DFT results

fluorite-type PtIn2, Cd substituting for In (Cd_In), 1 in 16 by r²SCAN → lattice constant a 6.402 Å, mean distance from the doped site to its 4 nearest neighbours 2.808 Å, change in volume per atom -0.067 %
Ge2 Si1 Ti6 (space group P31m, trigonal) by r²SCAN → lattice constant a 6.885 Å, lattice constant c 3.519 Å
Ge4 Hg1 Pb1 Se4 Te2 (space group Cm, monoclinic) by GGA-PBEsol → density 7.195 g/cm³, mean distance to the nearest neighbour 2.782 Å, lattice constant a 21.23 Å, lattice constant b 4.094 Å, lattice constant c 7.045 Å, β of the conventional cell 106.9 °
Al2 N1 P1 (space group P4/mmm, tetragonal) by vdW-DF3-opt2 → volume 12.6 Å³ per atom
NiCu6 (space group C2/m), (001) surface, 22.5 Å film by MEAM (force field) → surface energy 1.44 J/m²
Cu1 Hf1 Ti1 (space group P4/nmm, tetragonal) by PET-MAD-S 1.6 (machine-learned potential) → volume 16.8 Å³ per atom
Ca1 O4 W1 (space group I41/a, tetragonal), (101)-oriented surface, 9.5 Å film by r²SCAN → calculated band gap 4.69 eV
Pd5CuSn2 (space group Pbam), neutral Pd vacancy (site 1 of 3), 32-atom cell, from the pure elements by r²SCAN → formation energy 1.17 eV
Sn1 Te4 Y2 (space group C2/m, monoclinic), (001)-oriented surface, 20.3 Å film by GAM → electron affinity 4.34 eV
Al6 Ir5 Rh1 (space group Cmmm, orthorhombic), neutral N interstitial defect (N_i), 36-atom cell, from the pure elements by r2SCAN+SOC (remark: doubtful: it includes the strain energy of another functional's geometry) → formation energy 3.50 eV
InGa4AsSb4 (space group Cm) by GGA-PBEsol → calculated gap between filled and empty levels 0.000 eV
CdCN2 (space group R-3m), Sn substituting for Cd, 1 in 8 by r²SCAN → lattice constant a 3.584 Å, lattice constant c 14.61 Å, mean distance from the doped site to its 6 nearest neighbours 2.508 Å, change in volume per atom 2.521 %
C3 Ge1 Si8 (space group Pmm2, orthorhombic), neutral vacant C site (Va_C) (next to 2 C), 48-atom cell by r²SCAN → mean outward shift of the defect site's first shell of neighbours 0.530 Å, largest shift of a host atom 0.532 Å
B2 C1 La1 (space group R-3m, rhombohedral), neutral vacant La site (Va_La) (3-fold site), 48-atom cell, from the pure elements by GGA-PBEsol → formation energy 5.17 eV
Sb2 Si1 Zr6 (space group P31m, trigonal) by r2SCAN+SOC → density of states within about 0.4 eV of the Fermi level 0.554 states/eV per atom
Se1 Ta2 (space group P4/nmm, tetragonal) by vdW-DF-cx → density of states within about 0.4 eV of the Fermi level 0.588 states/eV per atom
Re4 Si2 Y1 (space group P42/mnm, tetragonal), (001)-oriented surface, 4.1 Å film by HSE → work function 4.46 eV
Cl6 Fr2 Ni1 (space group Fm-3m, cubic) by r2SCAN+rVV10 → volume 29.8 Å³ per atom
Cl2 Mn2 S1 (space group C2/m, monoclinic), neutral vacant Cl site (Va_Cl), 30-atom cell, from the pure elements by rVV10 → formation energy 3.54 eV
Te2 Zr1 (space group C2/m, monoclinic) by r²SCAN → volume 27.2 Å³ per atom
In1 Nb1 Ta1 (space group I4mm, tetragonal), neutral Nb-on-Ta antisite defect (Nb_Ta), 27-atom cell by GGA-PBEsol → density of states within about 0.4 eV of the Fermi level 0.827 states/eV per atom
Ge1 Hf1 (space group Cmcm, orthorhombic), (010)-oriented surface, 10.0 Å film by r2SCAN+D3(BJ)+SOC (remark: doubtful: it includes the strain energy of another functional's geometry) → surface energy 1.75 J/m²
TiNiSi-type TiPtGe, (010)-oriented surface, 3.9 Å film by HSE → calculated band gap 0.00 eV
Sr2SnO4 (space group P42/ncm), Mn substituting for Sn, 1 in 4 by PBEsol+DMFT → largest lasting moment of a d shell in the paramagnet 2.984 μB, largest instantaneous moment of a d shell 3.182 μB